Within r2SCAN+rVV10 with HSE06 band edges, GaP(110) (F-43m) grown on Ba2TiO4(10-1) (P2_1/c) is found to have an Ev(GaP) - Ev(Ba2TiO4) of 2.30 eV and an Ec(GaP) - Ec(Ba2TiO4) of -1.25 eV.
Within r2SCAN+rVV10 with HSE06 band edges, Mg2Si(111) (Fm-3m) grown on Ca4P2O(101) (I4/mmm) is found to have an Ev(Mg2Si) - Ev(Ca4P2O) of 0.773 eV and an Ec(Mg2Si) - Ec(Ca4P2O) of -0.725 eV.
K2Se(110) (Fm-3m) grown on BaSrTi2O6(100) (I4mm) [perovskite (110)] was studied in r2SCAN+rVV10 with HSE06 band edges, where its Ev(K2Se) - Ev(BaSrTi2O6) equals 1.41 eV and its Ec(K2Se) - Ec(BaSrTi2O6) equals 1.07 eV.
AlF3(01-12) (R-3c) grown on HfO2(001) (Pbca) was studied in r2SCAN+rVV10 with HSE06 band edges, where its Ev(AlF3) - Ev(HfO2) equals -3.32 eV and its Ec(AlF3) - Ec(HfO2) equals 1.42 eV.
Within r2SCAN+rVV10 with HSE06 band edges, Fd-3m MgAl2O4(110) on Pnma LaFeO3(100) is found to have an Ev(MgAl2O4) - Ev(LaFeO3) of -0.838 eV and an Ec(MgAl2O4) - Ec(LaFeO3) of 2.77 eV.
La2Zr2O7(110) (Fd-3m) grown on Ca2Nb2O7(110) (Fd-3m) was studied in r2SCAN+rVV10 with HSE06 band edges, where its Ev(La2Zr2O7) - Ev(Ca2Nb2O7) equals -1.51 eV and its Ec(La2Zr2O7) - Ec(Ca2Nb2O7) equals 1.11 eV.
Sr3Ti2O7(001) (I4/mmm) grown on SrCN2(01-12) (R-3m) was studied in r2SCAN+rVV10 with HSE06 band edges, where its Ev(Sr3Ti2O7) - Ev(SrCN2) equals -0.283 eV and its Ec(Sr3Ti2O7) - Ec(SrCN2) equals -1.24 eV.
Within r2SCAN+rVV10 with HSE06 band edges, SrSe(100) (Fm-3m) grown on ZrCoBi(100) (F-43m) is found to have an Ev(SrSe) - Ev(ZrCoBi) of -1.95 eV and an Ec(SrSe) - Ec(ZrCoBi) of -0.308 eV.